r²SCAN gives Se(C) in diamond (carbon) (sublattice concentration 1/54) an energy of substitution of 14.75 eV. HSE06 predicts that the (100) surface of Rh3Pt (space group I4/mmm) (9.5 Å film) has a calculated band-gap energy of 0.00 eV. HSE06 gives a sheet of MnC2O6 (space group R-3) (4 layers) (remark: doubtful: the result may have an error that comes from the set-up or the analysis) a harmonic mean of the directional hole effective masses of 1.806 mₑ. r²SCAN predicts that Ag(Au)^{0} in Ag2AuMg3 (space group P-3m1) (36-atom host supercell, chemical potentials taken from the elemental phases) has a formation energy of 0.90 eV.